DFT results

Crystal  Functional  Energy difference ΔE with respect to the starting configuration [eV]
Si: silicon with 2 Pt and 2 H added, structure b450d7  r²SCAN  -1.30